DFT results

tetragonal HfCoGe2 (space group P4/nmm, tetragonal), biaxial ε_∥ = +4.5%, (110) plane by DFT (r2SCAN) -> (110) out-of-plane strain -2.085 %